* LaCoBN in P4/nmm, (100) slab, 9.2 Å thick film: TASK electron work function 2.38 eV
* Pt₃Sb₂ in Ibam, (110) slab, 22.3 Å thick film: HSE06 electron work function 4.61 eV
* Ti2CSb in P63/mmc, (10-10) surface, 13.9 Å film: HSE06 electron work function 3.24 eV
* Sr₂MgZn, (110) surface slab, approximately 14 Å thick, indexed in the ordered unit cell, with Cd on the outermost Zn sites: r2SCAN electron work function 2.80 eV
* VMo₄Ir₅ in P4/mmm, (110) slab, 7.7 Å thick film: HISS electron work function 4.81 eV
* ZrNb3C3 in R3m, (11-20) surface, 7.9 Å film: HSE06 electron work function 3.31 eV
* MgFe₂ in P6₃/mmc, (101̄0) slab, 12.4 Å thick film: MGGAC electron work function 3.85 eV
* ScMnRh₂ in Fm3̄m, (110) slab, 6.5 Å thick film: PBEsol electron work function 4.35 eV
* Rh₄Pd, (001) surface slab, roughly 14 Å in thickness, corresponding to a {110} face of the cubic parent: PBEsol electron work function 4.89 eV
* Nb3MoRu2 in P4/mmm, (110) surface, 4.5 Å film: HLE17 electron work function 4.68 eV
* SrMg₄Ga₂ in Cmmm, (100) slab, 9.0 Å thick film: r²SCAN+SOC electron work function 3.34 eV
* Ti2CoCu in Fm-3m, (110) surface, 4.2 Å film: vdW-DF3-opt2 electron work function 4.16 eV